Simulation summary

Ba4Pa3VO12 in Im-3m was studied in r2SCAN meta-GGA, where its sizes of spin moments (with spin-orbit coupling, Pa) equals 0.24 μB, its sizes of spin moments (with spin-orbit coupling, V) equals 2.20 μB and its net spin moment (with spin-orbit coupling) equals 3.88 μB per formula unit.
Within r2SCAN+rVV10, Pb2CuUSe5 in Cmc21 is found to have a sizes of spin moments (with spin-orbit coupling, U) of 1.26 μB.
rhombohedral NaAmS2 in #166 was studied in r2SCAN meta-GGA, where its sizes of spin moments (with spin-orbit coupling, Am) equals 5.67 μB and its net spin moment (with spin-orbit coupling) equals 5.84 μB per formula unit.
rhombohedral K3Rh3NpS8 in #166 was studied in r2SCAN meta-GGA, where its sizes of spin moments (with spin-orbit coupling, Np) equals 2.74 μB.
TaCrNi6 in Pmm2 was studied in r2SCAN meta-GGA, where its sizes of spin moments (with spin-orbit coupling, Cr) equals 2.53 μB.
Within r2SCAN meta-GGA, CeBiSe2F2 in R-3m is found to have a sizes of spin moments (with spin-orbit coupling, Ce) of 0.94 μB and a net spin moment (with spin-orbit coupling) of 0.99 μB per formula unit.
trigonal TlMgPuCl6 in #163 was studied in r2SCAN+U, where its sizes of spin moments (with spin-orbit coupling, Pu) equals 4.56 μB and its net spin moment (with spin-orbit coupling) equals 4.86 μB per formula unit.
monoclinic Na3Cr2SbS6 in #12 was studied in r2SCAN meta-GGA, where its sizes of spin moments (with spin-orbit coupling, Cr) equals 2.82 μB and its net spin moment (with spin-orbit coupling) equals 6.00 μB per formula unit.
monoclinic K4NpO2(SO4)2Cl in #13 was studied in r2SCAN+U, where its sizes of spin moments (with spin-orbit coupling, Np) equals 1.47 μB and its net spin moment (with spin-orbit coupling) equals 1.90 μB per formula unit.
monoclinic Tl3VBr6 in #14 was studied in r2SCAN+U+rVV10, where its sizes of spin moments (with spin-orbit coupling, V) equals 1.86 μB and its net spin moment (with spin-orbit coupling) equals 2.00 μB per formula unit.
Within r2SCAN+rVV10, tetragonal potassium hexabromoosmate(IV) (K2OsBr6) in #139 is found to have a sizes of spin moments (with spin-orbit coupling, Os) of 1.15 μB.
Within r2SCAN+U, monoclinic Tl3Cu2HgF9 in #5 is found to have a sizes of spin moments (with spin-orbit coupling, Cu) of 0.79 μB.
Within r2SCAN meta-GGA, UCoGa in P-62m is found to have a sizes of spin moments (with spin-orbit coupling, U) of 1.63 μB and a net spin moment (with spin-orbit coupling) of 1.48 μB per formula unit.
monoclinic RaGd2F8 in #12 was studied in r2SCAN meta-GGA, where its sizes of spin moments (with spin-orbit coupling, Gd) equals 6.84 μB and its net spin moment (with spin-orbit coupling) equals 13.94 μB per formula unit.
Within r2SCAN meta-GGA, La3AcCu2O8 in P4mm is found to have a sizes of spin moments (with spin-orbit coupling, Cu) of 0.47 μB.
Within r2SCAN+U+rVV10, monoclinic PbVOBr4 in #5 is found to have a sizes of spin moments (with spin-orbit coupling, V) of 0.74 μB.
Within r2SCAN+U+rVV10, monoclinic TlMnIBr2 in #11 is found to have a sizes of spin moments (with spin-orbit coupling, Mn) of 4.41 μB.
Within r2SCAN+U, triclinic Cs2TlUI8 in #2 is found to have a sizes of spin moments (with spin-orbit coupling, U) of 1.48 μB.
tetragonal Rb2MnSbF6 in #139 was studied in r2SCAN+U, where its sizes of spin moments (with spin-orbit coupling, Mn) equals 4.14 μB and its sizes of spin moments (with spin-orbit coupling, Sb) equals 0.16 μB.
Within r2SCAN meta-GGA, BiTi4S8 in F-43m is found to have a sizes of spin moments (with spin-orbit coupling, Ti) of 0.59 μB and a net spin moment (with spin-orbit coupling) of 2.98 μB per formula unit.
tetragonal Cs2AuBr4 in #123 was studied in r2SCAN+rVV10, where its sizes of spin moments (with spin-orbit coupling, Au) equals 0.35 μB.
trigonal SrPdPuO6 in #163 was studied in r2SCAN meta-GGA, where its sizes of spin moments (with spin-orbit coupling, Pu) equals 1.86 μB.
Within r2SCAN+U, trigonal LiBiCoF6 in #163 is found to have a sizes of spin moments (with spin-orbit coupling, Co) of 2.64 μB.
Within r2SCAN+rVV10, Na3Mn2PaTe6 in C2/m is found to have a sizes of spin moments (with spin-orbit coupling, Mn) of 4.45 μB.
orthorhombic Ti6Co5Ir in #71 was studied in r2SCAN meta-GGA, where its sizes of spin moments (with spin-orbit coupling, Ti) equals 0.15 μB, its sizes of spin moments (with spin-orbit coupling, Co) equals 1.47 μB, its sizes of spin moments (with spin-orbit coupling, Ir) equals 0.15 μB and its net spin moment (with spin-orbit coupling) equals 5.46 μB per formula unit.
Within r2SCAN meta-GGA, hexagonal Zr6CrBi2 in #189 is found to have a sizes of spin moments (with spin-orbit coupling, Cr) of 2.70 μB and a net spin moment (with spin-orbit coupling) of 2.88 μB per formula unit.
Within r2SCAN meta-GGA, NiAs-type TiSb in P63/mmc is found to have a sizes of spin moments (with spin-orbit coupling, Ti) of 0.30 μB.
Within r2SCAN meta-GGA, CsPb2PuO6 in R3 is found to have a sizes of spin moments (with spin-orbit coupling, Pu) of 1.10 μB.
tetragonal Ni6IrZn in #123 was studied in r2SCAN meta-GGA, where its sizes of spin moments (with spin-orbit coupling, Ni) equals 0.73 μB, its sizes of spin moments (with spin-orbit coupling, Ir) equals 0.83 μB and its net spin moment (with spin-orbit coupling) equals 4.81 μB per formula unit.
Within r2SCAN meta-GGA, cubic HfCrZn4 in #216 is found to have a sizes of spin moments (with spin-orbit coupling, Hf) of 0.45 μB, a sizes of spin moments (with spin-orbit coupling, Cr) of 3.12 μB and a net spin moment (with spin-orbit coupling) of 2.02 μB per formula unit.
Within r2SCAN meta-GGA, tetragonal MgTi2Ta in #123 is found to have a sizes of spin moments (with spin-orbit coupling, Ti) of 0.66 μB.
Within r2SCAN+U, monoclinic Cs3NaPu2I9 in #12 is found to have a sizes of spin moments (with spin-orbit coupling, Pu) of 5.13 μB and a net spin moment (with spin-orbit coupling) of 10.73 μB per formula unit.